First-principles data

crystal	space group	case	method	remark	result
OH-covered monoclinic HfO₂(1̄11) (2.3 terminal OH nm⁻², 2.3 bridging OH nm⁻²)	-	band of the bend of OH bonded to two Hf (mixed with the symmetric Hf-O stretch of OH bonded to two Hf; the 6th highest in wavenumber of 6 such; one mode per cell) at the reacting site after the step O-H* + TaCl5 → O-TaCl4* + HCl, 1.3 nm² supercell	rev-vdW-DF2	such values missed their lab check in r2SCAN+rVV10; the product may have lower forms; less sure, as it couples to atoms that were held	harmonic wavenumber 549 cm-1
indium phosphide	-	Si incorporated on the In sublattice adjacent to Mg incorporated on the In sublattice, charge 0, Cs symmetry, local vibrational mode: the 3rd highest of 12 found about its light atoms	PBEsol at r²SCAN's lattice	further local modes may be missing	harmonic wavenumber (64-site cell, one k-point) 392 cm-1
alpha-cristobalite SiO₂ (101) surface carrying 4.9 × 10¹⁴ single silanols/cm²	-	gain peak (mostly the O-H stretch of OH bonded to Hf and Si) in the infrared difference spectrum (after less before, reacting groups only, field normal to the surface, 20 cm-1 line width) of the step O-Hf(OMe)3* → O-HfH(OMe)2* + H2C=O (earlier: Hf(OMe)4 monomer binds at O-H and loses OMe as MeOH), 1.6 nm² supercell	r²SCAN+rVV10	such values missed their lab check in r2SCAN+rVV10; the product may have lower forms	harmonic wavenumber 3701 cm-1
A-lanthana	-	Zr incorporated on the La sublattice adjacent to N incorporated on the O sublattice, charge -2, at a 6-fold site of O, Cs symmetry, local vibrational mode: the only one, mainly a stretch of Zr-N	RPBE at r²SCAN's lattice	its lab check passed, but had no case like this	harmonic wavenumber 579 cm-1
amorphous InGaZnO₄ with 6.9 OH/nm²	-	band of the skeletal bend at C bonded to three C and N (mixed with the rock of CH3 bonded to C; the highest in wavenumber of 3 such; one mode per cell) at the reacting site before the step O-SiH2(NHtBu)* + H2O → O-SiH2(OH)* + tBuNH2 (earlier: SiH2(NHtBu)2 binds at O-H and loses NHtBu as tBuNH2), 1.2 nm² supercell	DFT-PBEsol	such values missed their lab check in r2SCAN+rVV10; one small patch, and a learned potential made the glass	harmonic wavenumber 437 cm-1
zircon-type ZrSiO₄	-	interstitial H adjacent to Y incorporated on the Zr sublattice, charge 0, C1 symmetry, local vibrational mode: the 3rd highest of 4, in a phonon gap	DFT (r2SCAN)	its lab check passed, but had no case like this; the structure may be metastable in r2SCAN	harmonic wavenumber 785 cm-1; harmonic wavenumber (¹⁸O in place of ¹⁶O at an O 0.99 Å from the defect's H) 770 cm-1
zinc-blende CdTe	F-43m	P on Te's site next to P on Te's site, charge +2, C1 symmetry, local vibrational mode: the 5th highest of 7 found about its light atoms	DFT (r2SCAN)	-	harmonic wavenumber 249 cm-1
aluminum nitride	-	Ca incorporated on the Al sublattice adjacent to B incorporated on the Al sublattice, charge +1, C1 symmetry, local vibrational mode: the 2nd highest of 2	DFT (r2SCAN)	may lie within the host's longitudinal optical band	harmonic wavenumber 940 cm-1; harmonic wavenumber (¹⁰B in place of ¹¹B at the defect's B) 965 cm-1